Ta3NbNi8 (P3m1); r²SCAN; a-axis lattice constant: 4.757 Å; c-axis length: 7.737 Å; density: 12.11 g/cc; average distance from each atom to its closest neighbor: 2.484 Å; min. Ni–1NN distance: 2.349 Å; maximum distance from Ni to its first-shell neighbors: 2.408 Å